First-principles data

La2CuTiSe5 in Cmc2_1, No. 36 by DFT-r2SCAN -> band centre from the valence band top (filled shells, Ti 3d) -2.04 eV, electrons per atom (filled shells, Se 4p) 4.6, band centre from the valence band top (filled shells, Se 4p) -3.22 eV